Within RPBE, a N3≡Si• dangling bond near the Si3N4/Al0.25Ga0.75N polar-face interfaces (1.0 Å into the amorphous Si3N4 from interface 2, the N face, (000-1), of Al0.25Ga0.75N against Si3N4, total charge 0, reaction: among the atoms of Si• + HCl, a step that breaks N-Si and Si-H and forms N-H and Si-Cl) (remark: one path at one site in one model; not checked against measurements) is found to have an IS energy referenced to the separated reactants, neutral dangling bond and gas-phase HCl of 1.02 eV and a reaction energy at infinite separation of reactants and products of 1.61 eV. Within r2SCAN meta-GGA, a threefold-coordinated Si with two O and one Si neighbours and an unpaired dangling bond, near the SiO2/Si(001) interface (model 2) (0.9 Å into the amorphous SiO2 from interface 1, total charge 0, reaction: Si• + HCl → Si-Cl + H) (remark: one path at one site in one model; not checked against measurements) is found to have an IS energy referenced to the separated reactants, neutral dangling bond and gas-phase HCl of -0.15 eV, a final-state energy on the reaction path, measured from the unreacted neutral dangling bond and isolated HCl of 0.08 eV and a reaction energy at infinite separation of reactants and products of 0.16 eV.